Q: What does optB88-vdW give for Pt2SnTiSe8 [P3m1]?
A: The density of states within about 0.4 eV of the Fermi level is 0.272 states/eV per atom.

Task: estimate the r2SCAN meta-GGA result for a neutral vacancy on the rhodium sublattice in Rh2MnTeO8 [P2/m] (24-atom cell) (remark: doubtful).
Answer: mean outward shift of the defect site's first shell of neighbours 0.042 Å and largest shift of a host atom 0.117 Å